Computed values

| Compound | System | Theory | Result |
|---|---|---|---|
| α-cristobalite SiO2(101) with 4.9 single silanols per nm² | etch step (*O)2SiCl2 + HF(g) → (*O)SiCl2F + *OH (HF breaking the Si-O back bond; once the site has reacted with 1 HCl), 1.63 nm² cell | r2SCAN+rVV10 | new Si-F bond length in the product 1.58 Å; new O-H bond length in the product 0.97 Å |
| Si(100)-(2×1) surface with every surface dimer terminated by one H per atom | etch step (*Si)2(*SiH)SiH + HF(g) → (*Si)2(*SiH)SiF + H2(g) (HF replacing H), 1.18 nm^2 surface supercell | r2SCAN+rVV10 | new Si–F bond length in the product 1.61 Å |